Crystal & Space group & Functional & Energy relative to the composition-weighted average of MgCd$_{3}$S$_{4}$ and MgHg$_{3}$S$_{4}$ in their P$\bar{4}$m2 forms [meV atom⁻¹] \\
\hline
Mg$_{2}$CdHg$_{5}$S$_{8}$ & I$\bar{4}$2m & vdW-DF2 & 1.303 \\